First-principles data

## dissociation of adsorbed Ir(CH2CHCH) into Ir* and CH2CHCH* on Ir(100)
r2SCAN+rVV10//rev-vdW-DF2 results
remark: this method puts whole depositions too far uphill
ΔE of reaction with adsorbates at infinite separation: -0.15 eV

## reaction CuI* + H* → Cu* + HI* on Al/Cu-terminated θ-CuAl2(101)
rev-vdW-DF2 results
remark: this method puts whole depositions too far uphill
ΔE of reaction with adsorbates at infinite separation: 1.58 eV

## elementary step CF2* + * → CF* + F* on Mo(110)
RPBE//rev-vdW-DF2 results
remark: not checked against measurements
ΔE of reaction with adsorbates at infinite separation: -2.34 eV

## α-cristobalite SiO2(101) surface with 4.9 single silanols/nm², etch step (*NH)SiF(CH3)2 + HCl(g) → *NH2 + SiClF(CH3)2(g) (HCl breaking the last Si-N back bond), 1.63 nm² supercell
r2SCAN+rVV10 results
remark: not checked against measurements
ΣE(isolated products) − ΣE(isolated reactants): -0.09 eV
relative energy of the adsorbed product state (separated reactants = 0): -0.58 eV
desorption energy E_des of the volatile product: 0.49 eV

## SiClF(a) → SiF(a) + Cl(a) on CoSi2(110)-Co/Si
RPBE//rev-vdW-DF2 results
remark: not checked against measurements
ΔE of reaction with adsorbates at infinite separation: -0.34 eV

## the reaction NiCl2* + H* → NiCl* + HCl* on Al-terminated Ni2Al3(10-11)
r2SCAN+rVV10//rev-vdW-DF2 results
remark: this method puts whole depositions too far uphill
ΔE of reaction with adsorbates at infinite separation: 2.21 eV

## amorphous SiO2 network averaging 1/6 OH group per Si atom (model stoichiometry Si36O75H6), reaction Si-OH + HBr → Si-Br + H2O of one molecule with one Si-OH bond, for cleavage of one typical Si–O bond of length 1.61 Å, Si center bound to 4 O, departing O bound to 1 H and 1 Si, Si–O–H angle 121°
r2SCAN+rVV10 results
remark: this method missed its lab check on reaction energies; the glass is a bond-switching model; includes a lasting rearrangement of the glass
ΔE_rxn (vs. free molecule + empty glass, by-product removed to the gas phase, negative = favourable): 0.68 eV

## reaction H2* → 2 H* on Ni-terminated δ-Ni2Si(100) (axes b < a < c) precovered with 5.7 Cl per nm², 1.05 nm² surface supercell
rev-vdW-DF2 results
remark: not checked against measurements
ΔE of reaction with adsorbates at infinite separation: -0.01 eV

## hydroxylated rutile SnO2(110) with 4.7 on-top OH and 4.7 bridging OH per square nanometre, reaction O-H* + O-SnMe3* → (O)2SnMe2* + CH4 (later ligand exchange; following O-H* + SnMe4 → O-SnMe3* + CH4; the grafted Sn is bonded to one O of the surface), surface cell area 1.29 nm²
rev-vdW-DF2//r2SCAN+rVV10 results
remark: not checked against measurements; sensitive to the slab's thickness
E_rxn to fully separated products: -0.21 eV
reaction energy to the adsorbed products, before desorption: -0.34 eV
desorption energy of the gas-phase product: 0.13 eV

## bare Nb(110), reaction SiH2Cl2 → SiH2Cl* + Cl* (dissociative adsorption), 1.23 nm² cell
r2SCAN+rVV10 results
remark: not checked against measurements; other bonds change too
ΔE_rxn from the separated reactants to the product: -5.85 eV

## β-Si3N4(0001) functionalized with 6.0 NH2 and 6.0 NH per square nanometer, reaction N-H* + N-Ti(OiPr)3* → (N)2Ti(OiPr)2* + iPrOH (later ligand exchange; following N-H* + Ti(OiPr)4 → N-Ti(OiPr)3* + iPrOH; the grafted Ti is bonded to one NH of the surface), 1.50 nm² surface cell
rev-vdW-DF2//r2SCAN+rVV10 results
remark: not checked against measurements
reaction energy to the separated products, at the best site found: 1.22 eV

## Ru(10-10) with a terrace F coverage of 4.4 nm⁻², etch step *RuF4 + *F → RuF5(g) (the Ru is an adatom, and takes F from the terrace), surface unit cell of 0.92 nm²
r2SCAN+rVV10 results
remark: not checked against measurements; its electronic state is in doubt; r2SCAN+rVV10's magnetism here may be an artefact
energy of reaction forming the adsorbed product, lowest-energy structure found: 0.54 eV